Compound; Space group; Theory; Remark; Result
Cu1 La8 Zn2; C2/m; r²SCAN; -; "second-order elastic constant C11 49.9 GPa; second-order elastic constant C12 28.5 GPa; second-order elastic constant C13 27.6 GPa; second-order elastic constant C22 50.3 GPa; second-order elastic constant C23 25.3 GPa; second-order elastic constant C33 53.1 GPa"
Ba4 Rh1; Cmmm; r2SCAN+rVV10; -; "second-order elastic constant C11 15.0 GPa; second-order elastic constant C12 9.1 GPa; second-order elastic constant C13 4.2 GPa; second-order elastic constant C22 12.2 GPa; second-order elastic constant C23 10.3 GPa; second-order elastic constant C33 25.3 GPa"
Al1 Cu2 Zn8; C2/m; r²SCAN; -; "number of 3d electrons per copper atom in filled states 9.8; occupied Cu 3d band center relative to the Fermi level -3.53 eV; number of 3d electrons per zinc atom in filled states 10; occupied Zn 3d band center relative to the Fermi level -8.00 eV; number of 3p electrons per aluminum atom in filled states 3.5; occupied Al 3p band center relative to the Fermi level -4.31 eV"
Ba1 In2 Zn2; P4/nmm; r²SCAN; -; "average Bader charge of Ba 1.23 e; average Bader charge of Zn -0.31 e; average Bader charge of In -0.30 e"
Na2MoO2F4·H2O; P2_12_12_1; r2SCAN+rVV10; -; "EFG Vzz (Mo) 11.7 ×10²¹ V/m²; EFG asymmetry parameter η at the Mo site 0.83; Mo quadrupolar coupling magnitude 6.20 MHz; highest Mo NQR frequency 1.69 MHz"
In3 Rh2 Ti2 Zr1; Amm2; r²SCAN; -; ρ × λ (worst axis) 50.6 ×10⁻¹⁶ Ω m²
Ca1 Sr1 Zn3; Cmcm; r²SCAN; -; "energy width ΔE of the hyperbolic window 0.00 eV; interband ε2 averaged over 800–2500 nm 29"
Ca1 Cu1 Ge2 Ni1; I-4m2; r²SCAN; metallic, and in good metals electrons carry most of the heat; "B/G ratio 2.17; speed of longitudinal sound waves 4.99 km/s; transverse sound velocity 2.67 km/s; Debye sound velocity vD 2.98 km/s; θD 347 K; κ_min 0.88 W/mK"